crystal; case; functional; remark; Cl contribution to the conduction band minimum [%]; conduction band edge spin splitting (minority minus majority) [eV]
2H-MoS2 (P63/mmc) with a substitutional Cl_S density of 5.8×10²⁰ cm⁻³ (1.56% of the S sublattice); bulk layered crystal, periodic array of neutral dopants, at the undoped r2SCAN+rVV10 lattice, site symmetry m, no spin-orbit coupling; r²SCAN on r²SCAN+rVV10 geometries; "not checked against measurements; another form is close in energy, and other methods may prefer it"; 1.7; -0.007